## the gas-phase reaction ZrCp2Me2 + HF → ZrCp2MeF + CH4
ωB97M-V//PBE0-D3(BJ) results
remark: not checked against measurements; the reactants first form a complex; the barrier from the reactants' complex may be much higher
single-step enthalpy barrier at 298 K from separated reactants: -8.7 kJ mol⁻¹
one-step Gibbs activation energy at 298 K and 1 bar with respect to the free reactants: 36 kJ mol⁻¹
one-step Gibbs activation energy at 500 K and 1 bar with respect to the free reactants: 67 kJ mol⁻¹
one-step Gibbs activation energy at 700 K and 1 bar with respect to the free reactants: 98 kJ mol⁻¹